Computed values

Task: estimate the r2SCAN+rVV10 result for the (10-10) surface of Y3Pd2Zn in P-3m1 (8.5 Å film).
Answer: work function Φ 3.36 eV

Q: What does GGA-PBEsol give for the (0 1 0) facet of Al₆Co₅Ir in Cmmm (18.2-Å-thick slab)?
A: The work function Φ is 4.94 eV.

Q: What does GGA-PBEsol give for the (100) surface of Nb5In2 in C2/m (14.9 Å film)?
A: The work function Φ is 3.80 eV.

Task: estimate the vdW-DF2 result for the (101̄0) facet of PdCa₃Ba in P6₃/mmc (14.1-Å-thick slab).
Answer: work function Φ 2.79 eV

Q: What does r²SCAN give for the (1 1 0) facet of AlMn₂Mo in Fm3̄m (4.1-Å-thick slab) (remark: doubtful)?
A: The work function Φ is 4.39 eV.

Q: What does r²SCAN give for a film with its surfaces parallel to the (112̄0) planes of TiHf₃P₄ (~7 Å thick, outermost P replaced by Sb)?
A: The work function Φ is 4.28 eV.

Q: What does rev-vdW-DF2 give for a film with its surfaces parallel to the (110) planes of Pd₂Ba₃Ge₄ (approximately 8 Å thick, indexed in the ordered unit cell, with Zn on the outermost Pd sites)?
A: The work function Φ is 3.18 eV.

Q: What does HSEsol give for the (10-10) surface of La3Pt2NiSn3 in P-62m (13.1 Å film)?
A: The work function Φ is 2.84 eV.

Q: What does r²SCAN give for the (1 1 0) facet of InFeHf₂ in P4/mmm (8.6-Å-thick slab)?
A: The work function Φ is 4.27 eV.

Q: What does HSE03 give for the (1 1 0) facet of BiInAg in F4̄3m (4.8-Å-thick slab) (remark: doubtful)?
A: The work function Φ is 4.19 eV.

Q: What does r²SCAN give for the (0 1 0) facet of MnCuSrSe₃ in P2₁/m (7.8-Å-thick slab)?
A: The work function Φ is 4.51 eV.

Task: estimate the r²SCAN result for the (100) surface of TaPd2 in Immm (7.1 Å film).
Answer: work function Φ 4.45 eV